formula; space group; system; lab value; method; remark; electron work function [eV]
yttrium monobromide; P-3m1, No. 164; 2D form, number of layers: 2; -; LDA; -; 4.74
hafnium(III) nitride; P6₃/mmc, No. 194; (10-10) slab, 10.8-Å-thick slab; HfN (Fm-3m): work function = 3.7 eV; PBE; -; 3.83
YNi2B2C; I4/mmm; (100) surface, 3.5 Å film; -; PBE+rVV10L; -; 4.35
Co-Cu-Al compound CoCuAl₂; Pmc2₁, No. 26; (010) slab, 10.2-Å-thick slab; -; vdW-DF-C09; -; 4.31
NbAsP; C2/m, No. 12; (100) slab, 4.0-Å-thick slab; -; PBEsol; -; 4.59
C40 vanadium disilicide; -; (0001) slab, 8.5-Å-thick slab; VSi2 (P6222): work function = 3.2 eV (298 K); PBEsol; -; 4.08
zirconium tantalum nitride (ZrTaN₂); P-6m2, No. 187; (11-20) slab, 6.1-Å-thick slab; -; PBE; -; 3.82
tin copper oxide (SnCuO₂); P4mm, No. 99; 2D form, 1L; -; PBE+D3; doubtful; 4.80